[PBEsol] ordered Sn0.5Ge0.5Se2, freestanding sheet: IP = 5.74 eV
[PBE+D3] Al4Ga8C3 (#5): N(E) within ~0.4 eV of E_F = 0.256 states/eV per atom
[PET-OMat-S (machine-learned potential)] BN (#187), Be_B center (site 1 of 2), site fraction 1/18 (remark: doubtful: it includes the strain energy of another functional's geometry): substitution energy E_sub = 2.43 eV
[r2SCAN+D3(BJ)] ordered HfS0.5SeTe0.5 (#156), As_Te center, site fraction 1/4: substitution energy E_sub = 1.01 eV
[PBEsol] Ga3PBi2 (Imm2), (100) surface, 6.4 Å film (remark: doubtful): N(E) within ~0.2 eV of E_F = 0.124 states/eV per atom
[MACE-MPA-0 (machine-learned potential)] ThRhSi3 (I4mm), neutral Si-on-Rh antisite, 25-atom cell, from the pure elements: formation enthalpy = 3.53 eV
[LDA] TaWS2Se2 (#187), Se_i[0] center, 24 atoms/cell: N(E) within ~0.4 eV of E_F = 0.155 states/eV per atom
[r2SCAN] Ta2NbGe6 (001) (#21), 6.8-Å-thick slab: N(E) within ~0.2 eV of E_F = 0.905 states/eV per atom
[PBE+D3(BJ)] BiSbTe3 (#10), freestanding sheet, number of layers: 2: electron affinity (EA) = 4.35 eV
[r2SCAN+rVV10] CsBiF6 (11-20) (#148), 4.1-Å-thick slab (remark: doubtful: it includes the strain energy of another functional's geometry): surface energy γ = 0.16 J/m^2
[PBEsol] Sr2SbPSe6, sheet (remark: doubtful): IP = 6.13 eV
[PBE] MoPt2Si3 (Pmc21), Zn substituting for Pt (5-fold site), 1 in 8: substitution energy E_sub = 2.09 eV